Crystal & System & Functional & Remark & Result \\
\hline
reaction Mo(CH2CHCH2)Cp(CO)2* → Mo(CH2CCH2)Cp(CO)2* + H* on Mo(321) precovered with 6.6 CO per nm² & 1.67 nm² of surface per periodic cell & optB88-vdW//rev-vdW-DF2 & the same calculation in rev-vdW-DF2 missed its lab check on clean surfaces' barriers; the barrier may be far too high, as the path may not begin at the reactant's lowest pose; any barrier to entering the layer is left out & apparent activation energy relative to the gas-phase reactant -2.86 eV \\
surface reaction NH$_{3}$* → NH$_{2}$* + H* over Ru(0001) at a Me-amd coverage of 1.9 per nm² & 1.59 nm² cell, Me-amd: N,N'-dimethylacetamidinate & r²SCAN+rVV10//rev-vdW-DF2 & the same calculation in rev-vdW-DF2 missed its lab check on clean surfaces' barriers; any barrier to entering the layer is left out & apparent activation energy relative to the gas-phase reactant 0.27 eV \\
reaction IrCp(CO)2* → Ir(CO)2* + (Cp)* on Ir(111) precovered with 3.7 NH per nm² & 1.61 nm² of surface per periodic cell & RPBE//rev-vdW-DF2 & the layer has a lower arrangement that the search missed; the search may have missed a lower arrangement of the layer & apparent activation energy relative to the gas-phase reactant -0.19 eV; transition-state destabilisation relative to the clean surface, both energies referenced to the gas (positive = less stable) 0.74 eV \\
transfer of one hydrogen atom from H$_{2}$O* to the surface, leaving OH*, on Rh(211) initially covered with 1.7 Cp rings/nm² & 1.78 nm² of surface per periodic cell & r²SCAN+rVV10//rev-vdW-DF2 & the same calculation in rev-vdW-DF2 missed its lab check on clean surfaces' barriers; the search may have missed a lower arrangement of the layer; any barrier to entering the layer is left out; the slab's lower magnetic state isn't used & apparent activation energy relative to the gas-phase reactant -0.02 eV \\